Computed values

| crystal | theory | remark | result |
|---|---|---|---|
| Au(111) on BP(110) (zinc blende structure) | r2SCAN+rVV10 | this method failed its lab check | work of separation 2.02 J/m²; work of adhesion (at most twice the metal's surface energy) 2.02 J/m²; contact angle 49 degrees |
| Cs2Se3 (110)/Sb2TeSe2 (0001) | r2SCAN+rVV10 | - | work of separation 0.24 J/m²; shortest distance across 3.32 Å |
| Co2FeAl (100)/Cu (100) | r2SCAN+rVV10 | - | work of separation 3.24 J/m²; shortest distance across 2.32 Å; contact potential -0.38 eV |
| P6/mmm HfB2(10-11) on Pm-3m Ni3Ge(110) | r2SCAN+rVV10 | - | work of separation 4.80 J/m²; shortest distance across 2.00 Å; contact potential -0.08 eV |
| Sb2S3 (100)/TlF (100) | r2SCAN+rVV10 | - | work of separation 0.24 J/m²; shortest distance across 3.40 Å; interface dipole 0.05 eV |
| YPd3 (100)/MgSb2O6 (100) | r2SCAN+rVV10 | this method failed a lab check: work of separation | work of separation 2.83 J/m² |
| Na (110)/B-terminated VB2 (0001) (aluminium diboride type) interface | r2SCAN+rVV10 | - | work of separation 2.03 J/m²; work of adhesion (at most twice the metal's surface energy) 0.53 J/m²; contact angle 0 degrees; spacing 2.14 Å |
| ScGe (111)/TiSe (10-10) | r2SCAN+rVV10 | - | work of separation 1.23 J/m²; shortest distance across 2.49 Å; contact potential 0.21 eV |
| F-43m CdTe(110) on Pnma La2TiO5(001) | r2SCAN+rVV10 | - | work of separation 0.45 J/m²; shortest distance across 2.14 Å; interface dipole 0.71 eV |
| Sr (10-10)/ZrRu (110) | r2SCAN+rVV10 | - | work of separation 1.84 J/m²; shortest distance across 2.85 Å; contact potential -1.65 eV |
| Sb2Te3 (0001)/FeP2 (010) | r2SCAN+rVV10 | - | work of separation 0.35 J/m²; shortest distance across 2.71 Å; interface dipole -0.72 eV |
| cubic La2O3 (110)/CdZnTe2 (100) [zincblende (110)] | r2SCAN+rVV10 | - | work of separation 0.47 J/m²; shortest distance across 1.87 Å; interface dipole -1.61 eV |
| DyH2 (111)/RbYS2 (10-14) | r2SCAN+rVV10 | this method failed a lab check: work of separation | work of separation 0.57 J/m² |
| K3P (10-10)/CaF2 (111) | r2SCAN+rVV10 | - | work of separation 0.16 J/m²; shortest distance across 2.53 Å; interface dipole -0.19 eV |
| hexagonal CuI (11-20)/tetragonal ZrO2 (001) | r2SCAN+rVV10 | - | work of separation 0.31 J/m²; shortest distance across 1.96 Å; interface dipole 0.05 eV |
| LaP (100)/hexagonal CdSe (10-10) | r2SCAN+rVV10 | - | work of separation 0.73 J/m²; shortest distance across 2.60 Å; interface dipole -1.33 eV |